Simulation summary

PbZn3SSe3 [#25], +1.5% uniaxial strain parallel to [010] / PBEsol / electron effective mass 0.28 m_e
Sn6Te5Se [#12] / PBEsol / bulk modulus 48 GPa
fluorite-type lead(IV) oxide / SCAN / density of states within about 0.2 eV of the Fermi level 0.257 states/eV per atom / mean Fermi velocity 2.128 10⁵ m/s
Mn4P2O9 [#62] / PBEsol+SOC / magnetic moment 1.3 μB/atom
Mn2Fe4CoNi5 [#25] / PBEsol / volume 11 Å³/atom
MgGe2 [#136] / HSEsol / computed band gap 0.0 eV
Pt2In [#194], biaxial ε∥ = -2%, (0001) plane / r2SCAN / volume 16 Å³/atom
Ta2Nb3Hg [Cmmm] / HSE06 / bulk modulus 178 GPa